Computed values

4H-SiC (P63mc), La on Si's site, 4H polytype, quasi-cubic (k) Si site, charge -1 | PBEsol (remark: from a small supercell, whose images affect the defect strongly) | d(La–C) for the 3 closest C atoms: 2.28 angstrom | k_stretch(La–C) for the 3 nearest C atoms: 10.7 eV/Å² | distance between La and its 4th closest C neighbour: 2.32 angstrom | La–C stretching force constant for the 4th nearest C atom: 9.1 eV/Å²
cubic C (Fd-3m, cubic), La_C, net charge +1 e | HSE06 (remark: from a small supercell, whose images affect the defect strongly) | nearest-neighbor La–C distance: 1.87 angstrom | La–C stretching force constant for the nearest C atom: 27.8 eV/Å² | La–C distance (2nd to 4th nearest C atoms): 2.02 angstrom | bond-stretching force constant between lanthanum and each of its 2nd to 4th closest carbon atoms: 23.3 eV/Å²